## NiTiF$_{6}$ (R$\bar{3}$, #148)
r²SCAN+U results
band gap pressure coefficient: -39.6 meV/GPa
calculated volume deformation potential of the band gap a$_{V}$: 0.74 eV
calculated logarithmic volume derivative of the minimum direct bandgap: 0.66 eV
log-log slope of magnetic moment versus volume: -0.01
bulk modulus B: 18.7 GPa